Computed values

Ag₃O₄ (silver(II,III) oxide) [P2₁/c, monoclinic], V_Ag[0] center (site 2 of 2), 28-site supercell by DFT-PBE => DOS near EF (about ±0.4 eV) 0.321 states/eV per atom
Sn₄S₅Se₂Te [Cm, monoclinic], As_Se center, site fraction 1/4 by DFT-PBE => computed energy gap between occupied and unoccupied states 0.000 eV